First-principles data

* orthorhombic ReNaO4 [Cmcm]: PBE net magnetic moment 0.00 μB/atom
* ZrB2 [I41/amd]: PBE formation energy -0.96 eV/atom; vs measured: ZrB2 (P6/mmm): formation enthalpy = -322.59 kJ/mol (298 K)
* monoclinic Ta2PtS6 [C2/m]: r2SCAN formation energy -0.99 eV/atom
* tetragonal NH4ReO4 [I41/a]: PBE density 3.58 g/cm³, energy above competing phases -62 meV/atom, cohesive energy 4.61 eV/atom; vs measured: density = 3.97 g/cm³ (298 K)